{"formula": "Hg3Zn5S6Te2", "sg": "P3m1", "xc": "r2SCAN meta-GGA", "mean atomic volume [Å³/atom]": 24}
{"formula": "La2Zr2O7", "sg": "#12", "xc": "HSE06 hybrid DFT", "calculated band-gap energy [eV]": 5.6}
{"formula": "α-cristobalite GeO2", "case": "-1.6% uniaxial strain parallel to [110]", "xc": "DFT (PBEsol)", "me* [m_e]": 0.45}
{"formula": "Rh8CuNi", "sg": "#123", "xc": "DFT (PBEsol)", "DOS within ~0.2 eV of EF [states/eV per atom]": 1.370}
{"formula": "HfTe", "sg": "#129", "case": "under biaxial strain of +2.4% in the (001) plane", "xc": "DFT-LDA", "mean atomic volume [Å³/atom]": 23}
{"formula": "CCl2F2", "sg": "#43", "case": "at 4 GPa", "xc": "rev-vdW-DF2", "mean atomic volume [Å³/atom]": 16}
{"formula": "Al8Pb", "sg": "#139", "xc": "PBEsol+D3(BJ)", "DOS within ~0.2 eV of EF [states/eV per atom]": 0.407}
{"formula": "C5H7N11O6", "sg": "#2", "case": "at 1 GPa", "xc": "vdW-DF-cx", "remark": "doubtful", "harmonic average of the effective mass of holes over crystal directions [m_e]": 9.107}
{"formula": "Sn2Ge5Te7", "sg": "#166", "case": "+1% uniaxial strain parallel to [0001]", "xc": "PET-OMAD-S (machine-learned potential)", "mean atomic volume [Å³/atom]": 27}
{"formula": "BaSi7P10", "sg": "P1", "case": "+1.6% biaxial strain in the (001) plane, other dimensions held", "xc": "DFT (PBEsol)", "remark": "doubtful", "harmonic average of the effective mass of holes over crystal directions [m_e]": 1.027}
{"formula": "ordered AgGe0.5Si0.5Te2", "sg": "#42", "xc": "PET-OMat-S (machine-learned potential)", "modulus of rigidity (Hill average) [GPa]": 9.88, "VRH Young's modulus [GPa]": 26.77, "ν (Hill average)": 0.355, "speed of sound (longitudinal, polycrystalline) [km s⁻¹]": 2.856, "polycrystalline transverse sound velocity [km s⁻¹]": 1.356, "ΘD (elastic) [K]": 143.2}
{"formula": "RbSc5Te4Se4", "sg": "#8", "case": "under biaxial strain of +3.6% in the (001) plane", "xc": "HLE17", "calculated minimum direct band gap [eV]": 1.232}
{"formula": "Ta4Ir5As5", "sg": "I-4", "xc": "r2SCAN meta-GGA", "harmonic average of the effective mass of holes over crystal directions [m_e]": 0.751}
{"formula": "YFeGe", "sg": "#129", "xc": "MACE-MPA-0 (machine-learned potential)", "remark": "doubtful: it relaxed to a cell whose proportions differ from the given one's by over 8%", "B0 [GPa]": 73}
{"formula": "EuCoZn3", "sg": "#221", "case": "at 15 GPa", "xc": "DFT (PBEsol)", "calculated band-gap energy [eV]": 0.0}
{"formula": "Ga2AlAs2P", "sg": "#156", "xc": "DFT (PBEsol)", "calculated minimum direct band gap [eV]": 0.714}